Calculated properties

Q: What does r²SCAN+rVV10 give for an Hf2=O• dangling bond near the a-HfO2/1L WS2 interface (a-HfO2 side of interface 2, d = 1.2 Å) (remark: one site in one model; one charge is only metastable; the defect moves or rebonds away from this site; the same calculation in HSE06 missed its lab check)?
A: The Et − EV (+1/-1, ML WS2) is -0.20 eV.